Nb6B3C (Amm2) was studied in DFT (r2SCAN), where its density of states within about 0.4 eV of the Fermi level equals 0.262 states/eV per atom and its energy of mixing from Nb3B2 and Nb3C2 in the P4/mbm structure equals -13.08 meV/atom. The (110) surface of Heusler TiRu2Al (Fm-3m) (6.4 Å film) was studied in PET-MAD-S 1.6 (machine-learned potential), where its surface energy equals 2.78 J/m2. The (111) surface of vacancy-ordered double perovskite Rb2WCl6 (Fm-3m) (17.0 Å film) was studied in DFT-PBE, where its density of states within about 0.2 eV of the Fermi level equals 1.216 states/eV per atom. A neutral O interstitial defect in rutile zinc(II) fluoride (P42/mnm) (24-atom supercell) was studied in hybrid DFT (HSE06), where its theoretical widest gap near the Fermi level equals 5.813 eV and its theoretical gap between filled and empty levels equals 5.813 eV. Experimentally, undoped ZnF2 (P42/mnm) has a band gap of 7.0 eV. The (010) surface of Hf4ZrN5 (Immm) (4.5 Å film) was studied in PET-OMat-S (machine-learned potential), where its surface energy equals 1.20 J/m2. Ir substituting for Ta (site 1 of 2) in LuScTa2O8 (P2) (1 out of 4) was studied in hybrid DFT (HSE06), where its theoretical widest gap near the Fermi level equals 2.201 eV, its theoretical gap between filled and empty levels equals 1.429 eV, its net spin moment of the cell equals 2 μB and its largest spin moment on one atom equals 1.192 μB. A neutral Zn monovacancy in zinc germanium diphosphide (P-4m2) (32-atom supercell) was studied in DFT-PBEsol (remark: doubtful), where its net spin moment of the cell equals 0.272 μB and its largest spin moment on one atom equals 0.021 μB. The (100) surface of YAgTe2 (P-421m) (10.4 Å film) was studied in DFT-PBEsol, where its electron affinity equals 4.66 eV.